Simulation summary

According to r²SCAN, CaBeO2 in P3121 has a calculated lowest direct bandgap of 6.05 eV. At the r2SCAN+rVV10 level, Fe7Al in I4/mmm shows a maximum atomic magnetic moment μ_max of 2.68 Bohr magnetons, a μ_0M_s of 2.17 T, a magnitude of the spin polarisation P at the Fermi energy of 26 % and an energetic preference for ferromagnetism over the lowest-lying alternative ordering of 89 meV per magnetic atom. According to r²SCAN, ordered Rb1.5K0.5TeO3 in P-3m1 has a formation enthalpy of -1.63 eV/atom. At the r2SCAN+U level, Sr16CuCo7Te8O48 in P-1 shows a formation enthalpy of -2.23 eV/atom. At the r²SCAN level, a (1 1 0) slab of AgZn2AlSe4 in I-42m shows a surface energy γ of 0.42 J m⁻². According to r2SCAN+rVV10, TlGeI3 in Pnma has a density of 6.09 g cm⁻³, an energy relative to competing phases of -3 meV per atom and an E_coh per atom of 2.64 eV/atom. According to r2SCAN+U, TiV2O4 in Cmmm has a volume per atom of 11.1 Å³/atom. According to r2SCAN+rVV10, Nb2Te2Se in C2/m has a density of 7.50 g cm⁻³, an energy relative to competing phases of 15 meV per atom, an E_coh per atom of 4.96 eV/atom and an electronic density of states at the Fermi level N(EF) of 0.31 per eV per atom. At the r2SCAN, from the Fermi surface level, IrAl3 in P6_3/mmc shows a ⟨ωp⟩ of 3.45 eV. According to r2SCAN+rVV10, a (01-15) slab of Sc4S in R-3m has an electron work function of 3.69 eV. At the r²SCAN level, a neutral platinum vacancy defect in CaPtGa in Pnma shows a change in net spin moment caused by a single vacancy of 0.00 Bohr magnetons. According to NEVPT2, wurtz-stannite Ag2CdGeS4 has an E(⁴T_1(F)) of Co²⁺ of 0.773 eV and a d–d excitation energy to the ⁴T_1(P) state of Co(II) of 2.33 eV.